Calculated properties

r2SCAN-L run on HgZn4Te3S2 (P1) (remark: doubtful: it includes the strain energy of another functional's geometry) finished: HgZn4S5–HgZn4Te5 mixing energy (I-4 endmembers as reference) = 28.00 meV/atom